LC-ωPBE-D3(BJ)/SMD//B3LYP-D4 predicts that Si nitride Si-N scission by HF (Si(NH2)3-NH2 cluster, aqueous phase) (no further explicit waters, etchant at 1 mol/L, associative path) (remark: this method missed its lab check; the change with temperature is unreliable; ωB97M-V's Si-N barriers are far below those from measured etch rates) has a log10 of the Eyring rate per bond in s⁻¹ (80 °C, 1 mol/L of etchant) of 7.3.
PBE0-D3(BJ)/SMD//B3LYP-D4 gives aqueous-phase scission of the germanium–silicon bond in GeH(SiH3)2-SiH3 (a molecular model for SiGe) by the NH2O⁻ ion (3 further explicit waters, etchant at 1 mol/L, direct path with no adduct) (remark: this method missed its lab check; the change with temperature is unreliable; ωB97M-V's barriers for Ge and SiGe are far above those from measured etch rates) a log10 of the Eyring rate per bond in s⁻¹ (80 °C, 1 mol/L of etchant) of -9.5.
LC-ωPBE-D3(BJ)/SMD//B3LYP-D4 predicts that water-induced Ge–Si bond scission in aqueous Ge(SiH3)(OH)F-SiH3 (a molecular model of SiGe) (3 further explicit waters, in pure water, associative path) (remark: this method missed its lab check; the change with temperature is unreliable; ωB97M-V's barriers for Ge and SiGe are far above those from measured etch rates) has a log10 of the Eyring rate per bond in s⁻¹ (80 °C, in pure water) of -13.4 and a log10 of the Eyring rate per bond in s⁻¹ (160 °C, in pure water) of -10.1.
PBE0-D3(BJ)/SMD//B3LYP-D4 gives the aqueous cleavage of the Zn-O bond of Zn(OH)(H2O)2-OZn(OH)(H2O)2 (a cluster model of an oxide of In, Ga, Zn or Sn, such as IGZO or ITO) by two HF (3 further explicit waters, etchant at 1 mol/L, its parts already together, a path on which the metal first binds the new group) (remark: this method missed its lab check; the change with temperature is unreliable; the metal has fewer neighbors than in many solids, so may react far more easily than its film; the metal may hold too few waters; ωB97M-V's barriers on metals are below measured ones; forms with a further bridge, which can be much lower, were left out) a log10 of the Eyring rate per bond in s⁻¹ (80 °C, 1 mol/L of preassociated etchant) of 6.5.
LC-ωPBE-D3(BJ)/SMD//B3LYP-D4 predicts that the hydrolytic cleavage of the Si–N bond of Si(NH2)2-NH in the cyclic silicon nitride cluster Si(NH2)2NH(SiH2NH)3 by aqueous acid (H3O⁺) (3 further explicit waters, etchant at 1 mol/L, associative path) (remark: this method missed its lab check; the change with temperature is unreliable; probably overstates the barrier, as another protonated group would leave first; ωB97M-V's Si-N barriers are far below those from measured etch rates) has a log10 of the Eyring rate per bond in s⁻¹ (80 °C, 1 mol/L of etchant) of 2.7 and a log10 of the Eyring rate per bond in s⁻¹ (160 °C, 1 mol/L of etchant) of 4.5.
LC-ωPBE-D3(BJ)/SMD//B3LYP-D4 predicts that the reaction of MoO2(OH)–OMoO2OH (model compound for MoO3) with HF and the H3O⁺ ion that cleaves the Mo–O linkage in water (3 further explicit waters, etchant at 1 mol/L, its parts already together, a path on which the metal first binds the new group) (remark: this method missed its lab check; the change with temperature is unreliable; rough, as its top isn't a saddle; the metal has fewer neighbors than in many solids, so may react far more easily than its film; the metal may hold too few waters; ωB97M-V's barriers on metals are below measured ones; forms with a further bridge, which can be much lower, were left out) has a log10 of the Eyring rate per bond in s⁻¹ (80 °C, 1 mol/L of preassociated etchant) of 8.0.
ωB97M-V/C-PCM//B3LYP-D4 predicts that the aqueous cleavage of the In-O bond of In(OH)2(H2O)-OSi(OH)3 (a cluster model of a silicate of In) by H2O2 (keeping its O-O bond) (3 further explicit waters, etchant at 1 mol/L, a path on which the metal first binds the new group) (remark: this method missed its lab check; the change with temperature is unreliable; a structure keeps a stray imaginary mode; the metal has fewer neighbors than in many solids, so may react far more easily than its film; the metal may hold too few waters; ωB97M-V's barriers on metals are below measured ones; forms with a further bridge, which can be much lower, were left out) has a log10 of the Eyring rate per bond in s⁻¹ (80 °C, 1 mol/L of etchant) of 6.0.
DLPNO-CCSD(T)/CBS//B3LYP-D4 plus ωB97M-V/SMD solvation predicts that hydrolytic Si–H bond scission in SiH2(SiH3)–H promoted by the acid H3O⁺ in aqueous solution (silicon cluster model) (3 further explicit waters, etchant at 1 mol/L, direct path with no adduct) (remark: this method missed its lab check; the change with temperature is unreliable; probably too high, as the hydronium must stay beside the bond) has a log10 of the Eyring rate per bond in s⁻¹ (80 °C, 1 mol/L of etchant) of -9.7 and a log10 of the Eyring rate per bond in s⁻¹ (160 °C, 1 mol/L of etchant) of -7.2.